When Hf1 Mg1 S4 Sc1 (space group Imma) is calculated with r2SCAN, the volume per atom is 21.4 Å^3/atom.